TiNb2C2 (C2/c) / r2SCAN with the coupling to phonons / r2SCAN Sommerfeld coefficient 13.41 mJ/(mol K²)
Ti2AsTe2 (R-3m) / r2SCAN with the coupling to phonons / r2SCAN Sommerfeld coefficient 6.63 mJ/(mol K²)
PtRu3 (#187) / r2SCAN with the coupling to phonons / r2SCAN Sommerfeld coefficient 10.21 mJ/(mol K²)
Ga4Ti2Zr (#139) / r2SCAN with the coupling to phonons / r2SCAN Sommerfeld coefficient 14.25 mJ/(mol K²)
NdNiSn (Pnma) / r2SCAN with the coupling to phonons / r2SCAN Sommerfeld coefficient 8.88 mJ/(mol K²)
TiAl2 (Cmmm) / r2SCAN with the coupling to phonons / r2SCAN Sommerfeld coefficient 2.95 mJ/(mol K²)